{"formula": "non-crystalline In-Ga oxide of metal composition In:Ga = 2:1", "case": "H atom (of a hydroxyl; nearest O at 0.969 and 2.30 Å; its O has In at 2.03 Å (which has 4 O), In at 2.17 Å (6 O)) at interstitial H (charge +1; as a hydroxyl; nearest metals In at 2.4 Å, In at 2.4 Å, In at 3.0 Å, Ga at 3.1 Å and Ga at 3.1 Å)", "xc": "r2SCAN", "remark": "such values missed their lab check, which had only other elements; a learned potential made the glass", "²H QCC (C_Q) [MHz]": 0.285, "asymmetry parameter of the nuclear quadrupole interaction": 0.10}
{"formula": "a-In–Ga–Zn–O with cation ratio In:Ga:Zn = 1:1:4", "case": "Zn atom (neighbours O at 1.97, 1.99, 2.27 and 2.29 Å; H at 1.64 Å; nearest metal Ga at 2.87 Å; 1.64 Å from the defect) at interstitial H (charge -1; as H on metal; nearest metals Zn at 1.6 Å, Zn at 1.7 Å, In at 2.9 Å, In at 2.9 Å and Zn at 3.0 Å)", "xc": "r2SCAN", "remark": "not checked against measurements; a learned potential made the glass; usually not the lowest form at this charge; without the cell's charged background, about 0.2 eV higher per unit of positive charge; with the core hole its sign may differ", "initial-state Zn 1s binding energy relative to the average for zinc in the defect-free film [eV]": 0.38, "initial-state Zn 1s core-level shift (CLS) from the same atom's binding energy in the pristine structure [eV]": 0.24}
{"formula": "nickel silicide (NiSi2)", "sg": "Fm-3m, #225", "case": "vacancy-mediated lanthanum diffusion, at a Si lattice site with a paired Si vacancy, rich limits bounded by the pure elements or by spontaneously forming vacancies, no competing compounds included", "xc": "PBEsol on r²SCAN geometries", "remark": "the same calculation in r2SCAN missed its lab check; an upper bound; diffusion in real samples may be far faster", "Ni-rich activation energy for diffusion via equilibrium vacancies [eV]": -1.02, "Si-rich activation energy for diffusion via equilibrium vacancies [eV]": -0.34}
{"formula": "OH-terminated amorphous SiO2 (4.1 OH nm⁻²)", "case": "reaction O-H* + O-Al(acac)2* → (O)2Al(acac)* + Hacac (later ligand exchange; following O-H* + Al(acac)3 → O-Al(acac)2* + Hacac; the grafted Al is bonded to one O of the surface), 1.45 nm² supercell", "xc": "RPBE//r²SCAN+rVV10", "remark": "not checked against measurements; one patch of a glass that a learned potential made", "ΔE_rxn to the separated products at the best site found [eV]": 0.35}
{"formula": "a single Ti adatom at a B step (with a triangular microfacet) of Al(111)", "xc": "PBEsol", "remark": "the same calculation in r2SCAN+rVV10 missed its lab check on metal adatoms; the adatom is metastable, as it's lower once it enters or rearranges the surface; functionals disagree on its spin", "adsorption energy at the base of the step, with respect to an isolated atom (negative means binding) [eV]": -4.828}
{"formula": "clean GaP (110) facet", "case": "reaction N (adatom) + P (top layer) → N (top layer) + P (adatom) (incorporation of an adatom), 1.25 nm² surface cell", "xc": "rev-vdW-DF2//r²SCAN+rVV10", "remark": "not checked against measurements; includes a rearrangement of the surface", "ΔE of incorporation (negative = energetically favorable) [eV]": -0.25}
{"formula": "O vacancy with 2 N in place of 2 O beside it near the interface of amorphous HfO2 on monolayer WS2", "case": "at a depth of 1.1 Å in amorphous HfO2 from interface 1", "xc": "r²SCAN+rVV10", "remark": "one site in one model; a metastable level in HSE06; involves a charge at which two N have bonded as N2 or its anion; a nearby site is lower; a lower state of another sort isn't counted; the defect moves or rebonds away from this site; includes a wider rearrangement of the stack; the same calculation in HSE06 missed its lab check", "E(+5/+4) − Ev, 1L-WS2 [eV]": 1.26, "E(+4/+3) − Ev, 1L-WS2 [eV]": 1.49}
{"formula": "bare AlN (10-10) substrate", "case": "C atom (bonded to O and Co, and to N of the surface) of intact adsorbed CoCp(CO)2, θ = 1.08 nm⁻²", "xc": "r²SCAN ΔSCF on r²SCAN+rVV10 geometries", "remark": "not checked against measurements", "initial-state part of the C 1s shift (relative to C bonded to O and Co in gaseous CoCp(CO)2) [eV]": 1.07}
{"formula": "O vacancy with 2 neighboring O replaced by 2 N, near the a-HfO2/a-In2O3 interface", "case": "at a depth of 0.6 Å in amorphous In2O3 from interface 1", "xc": "HSE06", "remark": "one site in one model", "M_tot (spin) for charge state +5 [Bohr magnetons]": 1, "highest Hirshfeld atomic spin density, on N, q = +5 [Bohr magnetons]": 0.61}
{"formula": "non-crystalline In-Ga oxide of metal composition In:Ga = 1:2", "case": "Ga atom (neighbours O at 1.87, 1.88, 1.91 and 1.98 Å; H at 1.80 Å; nearest metal In at 3.05 Å; 1.8 Å from the defect) at interstitial H (charge -1; as H on metal; nearest metals Ga at 1.8 Å, In at 2.1 Å, In at 2.4 Å, In at 3.3 Å and Ga at 3.5 Å)", "xc": "r²SCAN ΔSCF", "remark": "not checked against measurements; a learned potential made the glass; usually not the lowest form at this charge; includes a lasting rearrangement of the glass; without the cell's charged background, about 0.2 eV higher per unit of positive charge", "gallium 2p core-level binding energy minus its mean value in the film without defects [eV]": -0.44}
{"formula": "Al-doped wurtzite CdS (P6₃mc) with Al on 1.39% of the Cd sites (2.8×10²⁰ cm⁻³)", "case": "periodic dopant array, charge state q = 0, cell fixed to the undoped r2SCAN+rVV10 lattice, no SOC", "xc": "TASK on r²SCAN geometries", "remark": "not checked against measurements", "band velocity at the Fermi surface normalized to the undoped band's (corrected for the dopant array's band folding)": 1, "unfolded spectral weight at the Fermi level [%]": 99, "Al character of the band at the Fermi surface [%]": 0.4, "pre-doping band weight on the replaced atom at EF [%]": 0.7}
{"formula": "zinc-blende CdTe", "case": "germanium on the tellurium site", "xc": "HSE06", "distance between Ge and its nearest neighbor Cd in the -1 charge state [Å]": 2.55, "magnitude of the Ge displacement from its lattice site for defect charge -1 [Å]": 0.13, "distance between Ge and its nearest neighbor Cd in the -2 charge state [Å]": 2.52, "magnitude of the Ge displacement from its lattice site for defect charge -2 [Å]": 0.06}